{"compound": "tetragonal Rh5Cu", "space_group": "P4/mmm, no. 123", "method": "r²SCAN", "resistivity times mean free path, ρλ (along c) [10⁻¹⁶ Ω m²]": 6.052}
{"compound": "tetragonal ordered Zr2Al0.5Ga0.5", "space_group": "I422, no. 97", "method": "r²SCAN", "resistivity times mean free path, ρλ (along c) [10⁻¹⁶ Ω m²]": 10.63}
{"compound": "hexagonal SrSn5", "space_group": "P6/mmm, no. 191", "method": "r²SCAN", "resistivity times mean free path, ρλ (along c) [10⁻¹⁶ Ω m²]": 22.93}
{"compound": "trigonal WMo5", "space_group": "P-3m1, no. 164", "method": "r²SCAN", "resistivity times mean free path, ρλ (along c) [10⁻¹⁶ Ω m²]": 6.619}